With TASK, we obtain for MgLa2N2 in Fmmm an electronic density of states near the Fermi level (within about 0.4 eV) of 0.275 states/eV per atom.
With MACE-MPA-0 (machine-learned potential), we obtain for tetragonal MgLaPd2Ga in I-4m2 a VRH shear modulus G of 17.00 GPa, a Hill-averaged Young's modulus of 47.06 GPa, an elastic stiffness c11 of 78.57 GPa, an elastic stiffness c12 of 60.73 GPa, an elastic stiffness c13 of 60.29 GPa and an elastic stiffness c33 of 91.44 GPa.
Calculations on orthorhombic AlB2As2Sb in Imm2 (on the lattice of GaB2As2Sb) with r2SCAN yield a theoretical electronic band gap of 0.0 eV.
Calculations on Ru3Si in Fm-3m with HSE06 yield an average volume per atom of 14 Å3/atom.
With r2SCAN, we obtain for tetragonal Y4Al2O in I4/mmm an E_f of -1.2 eV/atom.
With SevenNet-0 (machine-learned potential), we obtain for orthorhombic La2CoAg3Si4 in C222 (remark: not the ground state) an average volume per atom of 19 Å3/atom.
With r²SCAN+SOC, we obtain for rhombohedral Ga2Al3P3As2 in R3m a theoretical minimum direct band gap of 1.710 eV.
With r²SCANh, we obtain for AgBiS in Pnma a theoretical electronic band gap of 0.6 eV.